According to rev-vdW-DF2, the (100) surface of HfTi2Ga2 (space group P4/mbm) (3.6 Å film) (remark: doubtful: it includes the strain energy of another functional's geometry) has a surface energy of 2.19 J/m^2. According to r2SCAN, AuCuIn4 (101) (space group P4/mmm) (7.4 Å thick film) has a surface energy of 0.70 J/m^2. According to PBEsol, CuCd2GaTe4 (space group I-42m) has a heat of formation of -0.29 eV/atom. According to HISS, a Ni dopant on a Mn site in GdV4Mn3O12 (space group Im-3) (on 1 of 6 sublattice sites) has a density of states within about 0.4 eV of the Fermi energy of 0.142 states/eV per atom, a spin polarization P close to the Fermi level of 99.99 %, a total spin magnetic moment of the cell of 49 μB and a largest on-site spin moment of 7.005 μB. According to LDA, V8Sn (101) (space group I4/mmm) (11.5 Å thick film) has a density of states within about 0.2 eV of the Fermi energy of 1.167 states/eV per atom. According to PBEsol, a Cs dopant on a Rb site in Rb2VF4 (space group I4/mmm) (on 1 of 8 sublattice sites) has a substitution energy of 0.04 eV. According to r2SCAN, a neutral Au vacancy (12-fold site) in Mg8Au3Bi2 (space group Cmmm) (26-atom cell, from the pure elements) has a defect formation energy of 1.03 eV. According to r2SCAN+SOC, a Sb dopant on a Ge site (next to 4 Pt) in Ti4Pt3NiGe4 (space group Amm2) (on 1 of 8 sublattice sites) has a calculated widest gap in the density of states around EF of 0.681 eV and a calculated electronic gap between occupied and empty levels of 0.000 eV. At the PBEsol level, Sc3Pt2Ag3 (10-10) (space group P-62m) (6.3 Å thick film) shows a workfunction of 3.68 eV. At the r2SCAN level, a neutral Al-on-Hf antisite in Hf2CoAl3 (space group P63/mmc) (36-atom cell) shows a density of states within about 0.4 eV of the Fermi energy of 0.549 states/eV per atom, a spin polarization P close to the Fermi level of 11.96 %, a total spin magnetic moment of the cell of 9.271 μB and a largest on-site spin moment of 1.146 μB. At the HSE06 level, the (110) surface of Nb3Cr (space group Fm-3m) (9.0 Å film) shows a calculated band gap of 0.00 eV. According to r2SCAN+rVV10, Sc3Ni2Ga (space group P4/mmm) has a heat of formation of -0.56 eV/atom. According to SCAN, Mg substituting for Na in NaSeAsS (space group Cc) (1 in 8) (remark: doubtful) has a calculated widest gap in the density of states around EF of 0.428 eV. At the HSE06 level, neutral antisite Ni on the Se sublattice (next to 2 Ni and 2 Pd) in Pd2NiSe4 (space group Imma) (28-atom cell, μi = μi(pure element)) (remark: doubtful: it includes the strain energy of another functional's geometry) shows a defect formation energy of 1.92 eV. According to r2SCAN, Ba4Ir2CuAu (space group Pm) has a density of states within about 0.4 eV of the Fermi energy of 0.649 states/eV per atom and a mixing enthalpy with respect to R3m Ba2IrCu and R3m Ba2IrAu of -0.785 meV/atom. At the r2SCAN+D3(BJ)-ATM level, Ag2AsS3 (010) (space group Imm2) (11.4 Å thick film) shows a calculated band gap of 0.00 eV. At the HSE06+D3(BJ) level, a Te dopant on a S site in InSbS (space group C2/m) (on 1 of 12 sublattice sites) (remark: doubtful: it includes the strain energy of another functional's geometry) shows a substitution energy of 0.76 eV. According to N12, a freestanding sheet of HfVSnS6 (space group Cm) (number of layers: 1) has a CBM depth below vacuum of 5.81 eV. According to r2SCAN, MgB2C2 (space group Pnnm) has a cell volume per atom of 9.2 Å^3/atom. According to r2SCAN, AgTaCl6 (space group R-3) has a unit cell dimension a of 6.306 Å and a unit cell dimension c of 17.38 Å. At the LDA level, a Bi dopant on a S site (site 2 of 4) in SrB2S4 (space group Cc) (on 1 of 24 sublattice sites) shows a total spin magnetic moment of the cell of 1 μB and a largest on-site spin moment of 0.331 μB. At the SOGGA level, Pt4In (001) (space group Imma) (20.8 Å thick film) shows a workfunction of 4.71 eV. According to HSE06, Hf3Zr3AlBi2 (space group P-62m) has a density of states within about 0.4 eV of the Fermi energy of 0.245 states/eV per atom. According to r2SCAN, a Cd dopant on an Al site in Mo5RuAgAl (space group Pmm2) (on 1 of 4 sublattice sites) has a substitution energy of 2.21 eV.